Simulation summary

hafnium iron phosphide HfFe₃P₂ [No. 12] by r2SCAN => density of states at the Fermi level 0.37 per eV per atom
Rh₆IrGa intermetallic [No. 123] by r2SCAN => density of states at the Fermi level 0.78 per eV per atom
Y₃NiPd intermetallic [No. 12] by r2SCAN => density of states at the Fermi level 0.78 per eV per atom
ZrN [P63/mmc] by r2SCAN => density of states at the Fermi level 0.25 per eV per atom
ZnAl intermetallic [No. 129] by r2SCAN => density of states at the Fermi level 0.27 per eV per atom
Ba2MgAlSi2 [Ibam] by r2SCAN => density of states at the Fermi level 0.60 per eV per atom
scandium tantalum nitride ScTaN₂ [No. 160] by r2SCAN => density of states at the Fermi level 0.004 per eV per atom
strontium zinc rhenium oxide Sr₂ZnReO₆ [No. 87] by r2SCAN => density of states at the Fermi level 0.25 per eV per atom
LaMgGa [Pnma] by r2SCAN => density of states at the Fermi level 0.33 per eV per atom
Nb2WSe6 [C2/m] by r²SCAN+rVV10 => density of states at the Fermi level 0.30 per eV per atom
Ca₂Mn₂Si₂C [No. 12] by r2SCAN => density of states at the Fermi level 0.19 per eV per atom
D03 Ta₃W [No. 225] by r2SCAN => density of states at the Fermi level 0.98 per eV per atom
BaAg₆In₆ intermetallic [No. 71] by r2SCAN => density of states at the Fermi level 0.31 per eV per atom
Cu₇Zn₂Al₂ intermetallic [No. 44] by r2SCAN => density of states at the Fermi level 0.26 per eV per atom
niobium selenide Nb₂Se₃ [No. 12] by r²SCAN+rVV10 => density of states at the Fermi level 0.16 per eV per atom
Y5Sc4Ga4 [I4/m] by r2SCAN => density of states at the Fermi level 0.72 per eV per atom
Cu4Ag2Au5 [C2/m] by r2SCAN => density of states at the Fermi level 0.26 per eV per atom
MnPt₆In intermetallic [No. 225] by r2SCAN => density of states at the Fermi level 0.93 per eV per atom
Ti2Ta4In3C3 [C2/c] by r2SCAN => density of states at the Fermi level 0.30 per eV per atom
PtCuGa intermetallic [No. 12] by r2SCAN => density of states at the Fermi level 0.27 per eV per atom
CeMgSn intermetallic [No. 62] by r2SCAN => density of states at the Fermi level 0.38 per eV per atom
YMg₁₄Cu intermetallic [No. 187] by r2SCAN => density of states at the Fermi level 0.44 per eV per atom
ε-Co [No. 213] by r2SCAN => density of states at the Fermi level 0.71 per eV per atom
La₄Pt₃Ag intermetallic [No. 25] by r2SCAN => density of states at the Fermi level 0.79 per eV per atom